First-principles data

r2SCAN with semicore states predicts that an In atom (bonded to 5 O at 2.07 to 2.25 Å) in low-density amorphous structure of InGaZnO4 at 4.75 grams per cubic centimetre (melt-quench model no. 5, without defects) (remark: such values missed their lab check, which had only other elements; a learned potential made the glass) has a quadrupole coupling constant C_Q of ¹¹⁵In of 122 MHz.